First-principles data

* amorphous InGaZnO4 of low density (5.53 g/cm³), Zn atom (bonded to 4 O; to 6 O without the defect; 3.52 Å from the defect) at an O vacancy holding one H (charge -1; as H on metal; the missing O was bonded to 2 In and 1 Ga; nearest metals Ga at 2.0 Å, In at 2.6 Å, In at 2.9 Å, Ga at 2.9 Å and Zn at 3.3 Å): r²SCAN (remark: such values missed their lab check; a learned potential made the glass; metals trap two of the electrons, and in HSE06 such forms are almost never as stable as charge +1) ⁶⁷Zn quadrupolar coupling constant C_Q 28.5 MHz, EFG asymmetry parameter η 0.31